Simulation summary

orthorhombic Ba3HfTi2O9 (space group Amm2), nitrogen dopant on an oxygen site (next to 2 Ti), 11.1% N
functional: DFT (r2SCAN)
net spin magnetization integrated over the cell: 1 μB

Sc3Mn2IrSn2Ge (space group Pm)
functional: DFT (PBEsol)
near-Fermi-level density of states (DOS, window half-width ≈ 0.4 eV): 0.716 states/eV per atom
spin polarization P close to the Fermi level: -31.88 %
maximum atom-resolved spin moment: 2.829 μB
energy of mixing ΔE_mix (reference states: Sc3Mn2IrGe3 and Sc3Mn2IrSn3, both in space group Amm2): 17.68 meV/atom

monoclinic MoGaO3 (space group C2/c)
functional: DFT (PBEsol)
remark: not the ground state
maximum atom-resolved spin moment: 1.861 μB

Co3PtNi2 (space group P3m1), (11-20) surface, 3.8 Å film
functional: DFT (r2SCAN)
theoretical energy band gap: 0.00 eV

Li2TaNbO6 (space group P4mm), W substituting for Nb, 1 in 4
functional: DFT (r2SCAN)
length of lattice vector a: 5.524 angstrom
unit-cell edge length c: 4.045 angstrom
mean distance between the dopant and its 5 nearest neighbours: 1.899 angstrom
change in average atomic volume: -0.717 %

Ga2BP3 (space group P3m1), (11-20) surface, 7.3 Å film
functional: TM
ionization potential: 5.41 eV

triclinic CsVSSe2 (space group P-1), (010) facet, 19.7 Å film
functional: hybrid DFT (HSE06)
magnetic moment per atom: 0.27 μB/atom

ordered Sn0.5Ge0.5Te, sulfur dopant on a tellurium site (5-fold site) in a sheet, 1 in 18
functional: SevenNet-l3i5 (machine-learned potential)
substitution energy: -0.41 eV